Q: What does PBEsol give for a (001) slab of Al2 O5 V1 in Cmcm (4.8 Å film)?
A: The E_vac − E_F is 3.7 eV.

Task: estimate the SevenNet-0 (machine-learned potential) result for Ca1 Mg1 N3 Nb1 in C2 (remark: doubtful: the cell is unstable against strain in DFT).
Answer: G_VRH 46.44 GPa, isotropic Young's modulus in the Voigt–Reuss–Hill (VRH) scheme 124.5 GPa, Hill-averaged Poisson ratio 0.340, polycrystalline P-wave velocity 7.047 km s⁻¹, isotropic aggregate V_S 3.470 km s⁻¹ and Debye temperature from elastic wave velocities 477.9 K

Q: What does MACE-MPA-0 (machine-learned potential) give for LaCeCuO4 in Cmcm?
A: The compression modulus is 135 GPa.

Task: estimate the PBEsol0 result for indium replacing boron (site 3 of 4) in B4 Mo1 Y1 in Pbam (1 in 32) (remark: doubtful).
Answer: calculated maximum bandgap in the neighbourhood of the Fermi energy 0.561 eV and calculated HOMO-LUMO gap 0.561 eV
In the lab, undoped B4 Mo1 Y1 (Pbam) shows a band gap of 0.28 eV (resistivity vs temperature).

Q: What does r2SCAN give for antimony replacing tellurium (next to 3 Hg and 1 Zn) in Hg1 Te2 Zn1 in Pmn21 (1 in 16)?
A: The substitution energy E_sub is 1.1 eV.

Task: estimate the PBEsol result for neutral antisite platinum on the gallium sublattice (site 2 of 2) in Ga3 Mg1 Pt12 in P4/mmm (32-atom cell).
Answer: electronic DOS in a window of about ±0.4 eV centered on the Fermi energy 0.765 states/eV per atom

Q: What does HSE06 give for a (10-10) slab of As1 Mn1 Nb1 in P-62m (11.1 Å film) (remark: not the ground state)?
A: The electronic DOS in a window of about ±0.2 eV centered on the Fermi energy is 0.380 states/eV per atom, the spin polarization ratio near the Fermi energy is -0.41 % and the maximum spin magnetic moment on a single atom is 3.975 μ_B.

Q: What does TM give for Ca2 Pd2 Sr1 in P4/mbm (remark: doubtful)?
A: The electronic DOS in a window of about ±0.2 eV centered on the Fermi energy is 0.338 states/eV per atom.

Task: estimate the PBEsol result for barium replacing strontium in Pd3 Sr2 in C2/c (1 in 12).
Answer: electronic DOS in a window of about ±0.4 eV centered on the Fermi energy 0.319 states/eV per atom

Task: estimate the PBEsol result for a (11-20) slab of Cd1 Cl6 Cr1 Tl1 in P312 (9.7 Å film).
Answer: net spin moment 0.3 μB per atom

Task: estimate the PBEsol result for Hf1 Mg2 N1 P3 Ti1 in C2/m (remark: doubtful: the cell and its end members may not have kept one structure).
Answer: mixing energy relative to Mg2HfTiN4 and Mg2HfTiP4 in the P-1 structure 242.3 meV atom⁻¹

Task: estimate the HSEsol result for a (100) slab of Sc5 Se4 Si1 in I4/m (4.3 Å film) (remark: doubtful: it includes the strain energy of another functional's geometry).
Answer: specific surface energy 1.0 J/m2

Q: What does SevenNet-0 (machine-learned potential) give for Ni1 Si1 Sr1 in P213?
A: The polycrystalline P-wave velocity is 4.601 km s⁻¹, the isotropic aggregate V_S is 2.099 km s⁻¹ and the Debye temperature from elastic wave velocities is 254.6 K.

Task: estimate the PET-MAD-S 1.6 (machine-learned potential) result for LaCu2P2 in I4/mmm.
Answer: compression modulus 88 GPa

Task: estimate the PET-OMat-S (machine-learned potential) result for aluminum replacing cadmium (site 2 of 2) in Cd2 Hg4 Mg1 Te7 in P1 (1 in 4).
Answer: substitution energy E_sub 0.1 eV

Task: estimate the r2SCAN+SOC result for a neutral indium vacancy defect (12-fold site) in In5 Ir1 Zr1 in P4/mmm (28-atom cell).
Answer: electronic DOS in a window of about ±0.4 eV centered on the Fermi energy 0.374 states/eV per atom

Task: estimate the r2SCAN result for a (110) slab of Au2 Cu1 Ta1 in P4/mmm (8.2 Å film).
Answer: specific surface energy 1.7 J/m2

Q: What does PBEsol give for Co5 Cr2 Mo1 in Cmmm?
A: The compression modulus is 285 GPa.

Q: What does HSE06 give for the (11-20) surface of Hf4SbAs2P in P-6m2 (3.8 Å film) (remark: doubtful: it includes the strain energy of another functional's geometry)?
A: The specific surface energy is 1.0 J/m2.

Task: estimate the SevenNet-l3i5 (machine-learned potential) result for aluminum replacing zinc (site 1 of 2) in Mg1 Te3 Zn2 in P21 (1 in 8).
Answer: substitution energy E_sub 0.1 eV

Q: What does PBEsol give for C4 Nb3 Ta1 in Pm-3m?
A: The electronic DOS in a window of about ±0.4 eV centered on the Fermi energy is 0.347 states/eV per atom and the mixing energy relative to NbC and TaC in the Fm-3m structure is -1.496 meV atom⁻¹.

Q: What does PBEsol give for a (100) slab of Ag1 Na2 O4 P1 in I-42m (4.8 Å film)?
A: The CBM depth below vacuum is 2.4 eV.

Task: estimate the r2SCAN+D3(BJ)-ATM result for a 2D slab of Sn2O3 (tin sesquioxide) in C2/m (2 layers).
Answer: CBM depth below vacuum 3.4 eV

Task: estimate the HSE06 result for zirconium replacing magnesium in zinc-blende magnesium telluride (1 in 16).
Answer: length of lattice vector a 6.483 Å, mean dopant–neighbour distance over the 4 closest atoms 2.899 Å and ΔV_atom/V_atom 0.922 %

Task: estimate the HSE06 result for Al2Te3 (aluminum telluride) in I41md.
Answer: calculated maximum bandgap in the neighbourhood of the Fermi energy 2.461 eV and calculated HOMO-LUMO gap 2.461 eV
Experiment gives Al2Te3 (phase not stated) a band gap of 2.5 eV.

Q: What does WC give for Cu4PdO8 in F-43m?
A: The net spin moment is 0.0 μB per atom.

Task: estimate the r2SCAN+D4 result for BaAg2F12 in P-4m2 (remark: doubtful: it includes the strain energy of another functional's geometry).
Answer: ΔE_f -1.5 eV per atom

Q: What does r2SCAN give for Na2Tl6TeBr7 in Imm2 (close pair) (remark: doubtful)?
A: The pair binding energy (negative = bound) is -0.657 eV.

Task: estimate the PBEsol result for a (001) slab of KNO2 (potassium nitrite) in P21/c (10.1 Å film).
Answer: specific surface energy 0.1 J/m2

Q: What does PBEsol give for a (110) slab of As1 La2 Sb1 in P4/mmm (15.7 Å film)?
A: The electronic DOS in a window of about ±0.2 eV centered on the Fermi energy is 0.097 states/eV per atom.

Task: estimate the r2SCAN result for SrPdSi3 in Fmm2.
Answer: mean atomic volume 19 Å^3/atom

Q: What does HSE06 give for Cu1 Ni1 Sn2 in P-3m1?
A: The electronic DOS in a window of about ±0.4 eV centered on the Fermi energy is 0.313 states/eV per atom.